DFT results

| Formula | Space group | System | Method | Remark | Result |
|---|---|---|---|---|---|
| wurtzite AlN with B on 8.33% of the cation sites, with the dopants filling adjacent basal planes in turn | - | stress-free, Al44B4N48 cell, uniform polarization reversal through the layered hexagonal structure | r2SCAN+rVV10 | not checked against measurements | polarization reversal barrier 289.1 meV per formula unit; energy of the polarization-reversed state with respect to the starting state, for a fixed dopant arrangement -0.1 meV per formula unit |
| SiBr3(ads) → SiBr2(ads) + Br(ads) on Si-terminated TaSi2(10-12) | - | - | optB88-vdW//rev-vdW-DF2 | not checked against measurements | reaction energy E_rxn, non-interacting separate adsorbates -0.30 eV |
| α-cristobalite SiO2(101) with 4.9 F atoms per nm² | - | reaction Si* + F* + HNMe2(g) → Si(NMe2)* + HF(g) at a top Si atom (originally bonded to 3 O and 1 F), 1.63 nm² supercell | rev-vdW-DF2//r2SCAN+rVV10 | not checked against measurements | reaction energy of the ligand uptake step 0.61 eV |
| the gas-phase ion-pair formation e⁻ + SiMe(OH) → Si(OH)⁺ + CH3⁻ + e⁻ | - | - | ωB97M-V//ωB97X-D3(BJ) | not checked against measurements | thermodynamic energy threshold E_thr at 0 K 9.60 eV |
| an SnS-type monolayer of GeSe | - | at +2% strain along the armchair axis with the other axis held, relaxed from a polar start | LDA | not checked against measurements | σ_armchair (2D, tension positive) 0.65 N/m; zigzag-direction 2D stress (positive in tension) 0.49 N/m |
| isolated Zn adatom on the bare TiN(100) surface | - | - | rev-vdW-DF2 | the same calculation in r2SCAN+rVV10 missed its lab check on metal adatoms; the program warned about an electronic state | energy of adsorption from the free atom (negative for stable adsorption) -0.306 eV |
| amorphous InGaZnO4 | - | O atom (bonded to 1 Ga and 3 Zn; 2.66 Å from the defect) at an O vacancy (charge 0; the missing O was bonded to 2 In and 2 Zn; nearest metals In at 1.4 Å, Zn at 1.8 Å, In at 2.4 Å, Zn at 2.8 Å and In at 3.8 Å) | r2SCAN | such values missed their lab check; a learned potential made the glass | ¹⁷O quadrupole coupling constant (C_Q) -2.73 MHz; η (EFG) 0.68 |
| C54 TiGe2 | Fddd | averaged over orientations, single crystal with fully diffuse surfaces, with a the shortest axis and c the longest | RPBE + a Boltzmann size-effect model | not checked against measurements; its bulk resistivity comes from a calculation that missed its lab check | 295 K resistivity of a square nanowire, 5 nm × 5 nm cross-section 45.3 μΩ-cm; 295 K resistivity of a square nanowire, 10 nm × 10 nm cross-section 30.5 μΩ-cm; 295 K resistivity of a square nanowire, 20 nm × 20 nm cross-section 22.9 μΩ-cm; 295 K resistivity of a square nanowire, 50 nm × 50 nm cross-section 18.6 μΩ-cm |
| otherwise H-terminated 4H-SiC(0001) | - | reaction SiHCl3(g) → SiCl3* + H* (dissociative adsorption) at two neighbouring top atoms (bare Si and bare Si), 0.98 nm² supercell | transition-state theory on RPBE//r2SCAN+rVV10 | r2SCAN+rVV10 missed its lab check on barriers; a barrierless path may exist; a spin crossing wasn't calculated; its electronic state is in doubt | lg(r/s⁻¹) per free surface site, gas → TS, 1 Torr, 1100 °C 0.7; lg(r/s⁻¹) per free surface site, gas → TS, 1 Torr, 1350 °C 1.0; lg(r/s⁻¹) per free surface site, gas → TS, 1 Torr, 1600 °C 1.3 |
| W(110) (clean surface) | - | reaction Si2Cl6 → Si2Cl3* + Cl* + Cl* + Cl* (in which further bonds part too), 1.13 nm² surface unit cell, gas-phase pressure of 10 Pa | transition-state theory on rev-vdW-DF2//r2SCAN+rVV10 | this method missed its lab check on sticking probabilities; a lower, reacted state exists; other bonds change too | common logarithm of the rate coefficient for the reverse process (per second) at 250 °C -34.6 |
| Cu(111) (clean surface) | - | reaction Hf(OiPr)4 → C12H27HfO4* + H* (by C-H scission; Hf(OiPr)4 = tetraisopropoxohafnium) at a full inhibitor layer of acetylacetone (enol) (bound by Hacac → C5H7O2* + ½ H2; 2.7 per nm²), surface cell area 1.48 nm² | optB88-vdW//r2SCAN+rVV10 | not checked against measurements; a product has no bond to the surface, and might desorb; the inhibitors move aside, over an unknown barrier | adsorbed-product state energy with respect to the isolated reactants -1.77 eV |
| bare Ru(0001) surface versus a methylated amorphous SiO2 surface used to model SiOCH, with 2.8 Si-CH3 and 1.4 OH per nm² | - | initial uptake of tricarbonyl(2,3-dimethylbutadiene)ruthenium after the inhibitor 3-hexyne (100 Pa; a full layer wherever it stays), p_precursor = 10 Pa | transition-state theory on rev-vdW-DF2//r2SCAN+rVV10 (no better than guessing on published processes) | this method missed its lab check on sticking probabilities; first steps on ideal surfaces, not a film's selectivity; one patch of a glass that a learned potential made; the slab may have a lower form; this approach missed its lab check on selectivity; uptake on Ru(0001) is rough; uptake on SiOCH may be too low | log10 of the ratio of the uptake rate on Ru(0001) to that on SiOCH at 150 °C -12.3 |
| gas-phase reaction Co(acac)(cod) + H2 → CoH(cod) + Hacac | - | acac: acetylacetonato, cod: 1,5-cyclooctadiene | transition-state theory on r2SCAN-D4//PBE0-D3(BJ) | not checked against measurements; the saddle lies below the separated products; a ground state's spin is unsure; oxidative addition wasn't searched | log10(k′/s⁻¹), with k′ the pseudo-first-order rate constant at 100 Pa co-reactant and 200 °C -10.2; log10(k′/s⁻¹), with k′ the pseudo-first-order rate constant at 100 Pa co-reactant and 300 °C -6.5; log10(k′/s⁻¹), with k′ the pseudo-first-order rate constant at 100 Pa co-reactant and 400 °C -3.9 |
| (110) surface of rutile (P42/mnm) TiO2 | - | with water at a chemical potential of -1.0 eV from a free molecule's energy at 0 K, lowest termination found | r2SCAN+rVV10 | not checked against measurements | water coverage 5.2 H2O per nm² |
| amorphous oxide with a metal composition of In:Ga:Zn = 2:1:2 | - | Ga atom (neighbours O at 1.85, 1.85, 1.86 and 1.92 Å; nearest metal Zn at 3.03 Å; 2.94 Å from the defect) at interstitial H (charge 0; as H on metal; nearest metals Zn at 1.7 Å, Zn at 2.8 Å, Ga at 2.9 Å, In at 3.2 Å and In at 3.3 Å) | r2SCAN | a learned potential made the glass; the structure isn't a minimum in HSE06; this form is never the stable one in HSE06 | integrated s spin density within the atom's PAW sphere -0.001 electrons; n_p↑ − n_p↓ within the atomic PAW sphere -0.002 electrons; atomic d spin population ρ_d within the PAW radius 0.000 electrons |
| clean Si(001)-2x1 | - | reaction Si3H8(g) → Si3H7* + H* (dissociative adsorption) at neighbouring atoms of two dimers in one row (bare Si and bare Si), 2.36 nm² supercell | transition-state theory on r2SCAN+rVV10 | this method missed its lab check on barriers | lg(r/s⁻¹) per free surface site, gas → TS, 1 Torr, 400 °C 3.7; lg(r/s⁻¹) per free surface site, gas → TS, 1 Torr, 600 °C 3.0; lg(r/s⁻¹) per free surface site, gas → TS, 1 Torr, 800 °C 2.5; lg(r/s⁻¹) per free surface site, gas → TS, 1 Torr, 1000 °C 2.3; log10 of the surface reaction rate constant in s⁻¹, starting from the adsorbed state, at 400 °C 10.2; log10 of the surface reaction rate constant in s⁻¹, starting from the adsorbed state, at 600 °C 10.6 |
| Si0.5Ge0.5(100), with OH on each dimer's Si and H on its Ge, on alternate sides of the row | - | etch step (*Ge)(*GeH)(*Si)Si(OH) + HCl(g) → (*Ge)(*GeH)(*Si)SiCl + H2O(g) (HCl replacing OH), at the Si that starts bonded to O at 1.66, Si at 2.36, Ge at 2.40 and Ge at 2.47 Å, whose 1.66 Å bond breaks, 1.22 nm² cell | HSE06-D3(BJ)//r2SCAN+rVV10 | its k-points omit Γ, so the gap may be too wide; one random arrangement of the alloy | lowest unoccupied orbital energy ε_LUMO of the slab relative to E_vac (post-step, any volatile product removed) -3.30 eV |
| TiC (titanium carbide) | Fm-3m | H bound to the Ti vacancy | RPBE on rescaled r2SCAN geometries | not checked against measurements; the lone vacancy reconstructs, with host C displaced off the lattice sites | log₁₀ c_v for 50% H trapping at 100 °C (c_v in vacancies per host atom) -23.7; log₁₀ c_v for 50% H trapping at 400 °C (c_v in vacancies per host atom) -13.1; log₁₀ c_v for 50% H trapping at 800 °C (c_v in vacancies per host atom) -8.3 |
| GaAs (gallium arsenide) | F-43m | knocked-on arsenic atom, 4-fold coordinated by Ga, 144 atoms in the cell, 0 K, knock-on direction ≈3° from [111] and 68° from an outward bond vector, Ga atom 4.2 Å ahead and 2.1 Å off that line, one run with recoil energy 11.9 eV | HSE06 on r2SCAN geometries | not checked against measurements | max. PE over trajectory frames (perfect lattice taken as zero) 11.01 eV |
| a shorted capacitor of tetragonal (P4mm) PbTiO3 (001) between VN(001) electrodes | - | 17 cation planes thick, ending in TiO2, rock-salt VN strained to fit the film, abrupt single-domain model, planes counted from the interface that the polarization points away from | r2SCAN+rVV10 | not checked against measurements; the electrode is strained by up to 5.3% | out-of-plane polar cation–anion displacement δ_z in cation plane 13 0.27 Å; out-of-plane polar cation–anion displacement δ_z in cation plane 14 0.33 Å; out-of-plane polar cation–anion displacement δ_z in cation plane 15 0.23 Å; out-of-plane polar cation–anion displacement δ_z in cation plane 16 0.28 Å; out-of-plane polar cation–anion displacement δ_z in cation plane 17 0.13 Å |
| amorphous oxide with a metal composition of In:Ga:Zn = 10:1:1 | - | O atom (bonded to 3 In and 1 Ga; 3.80 Å from the defect) at an O vacancy holding two H (charge 0; as two H on metals; the missing O was bonded to 4 In; nearest metals In at 2.1 Å, In at 2.2 Å, In at 2.3 Å, In at 2.3 Å and In at 3.4 Å) | r2SCAN | not checked against measurements; a learned potential made the glass; with the core hole its sign may differ | O 1s BE shift (initial state only) vs. mean O BE of the defect-free film 0.56 eV; initial-state chemical shift of the O 1s XPS binding energy from the same atom's defect-free value 0.10 eV |
| aqueous Si–N bond cleavage by HF and H3O⁺ at a SiH-NH corner site of the Si4(NH)6 cage model of silicon nitride (other corners H-terminated) | - | 3 extra explicit H2O, preassociated etchant at 1 mol/L, alternative to the lowest path found, direct route, no adduct | r2SCAN-D4/SMD//B3LYP-D4 | this method missed its lab check; ωB97M-V's Si-N barriers are far below those from measured etch rates | free energy of activation ΔG_act (25 °C, max. rise from reactants or any prior minimum) 0.0 kJ mol⁻¹ |
| an isolated pair of neutral C and Hf atoms | - | lowest electronic state found, classical scattering by the repulsive part of the potential, by centre-of-mass energy | scalar-relativistic PBE0 | not checked against measurements | transport cross section at 100 eV 2.55 Å²; transport cross section at 300 eV 1.55 Å²; transport cross section at 1000 eV 0.774 Å²; transport cross section at 3000 eV 0.362 Å² |
| Si substituting for C close to the interface of SiO2 with the polar 4H-SiC surfaces | - | 4H-SiC(000-1) C face against SiO2, interface 2, 3.0 Å into the 4H-SiC, 4 Si nearest neighbours | HISS | one site in one model; includes a wider rearrangement of the stack; the same calculation in HSE06 missed its lab check | E(+2/+1) − E_V in terms of the 4H-SiC valence band edge 0.05 eV |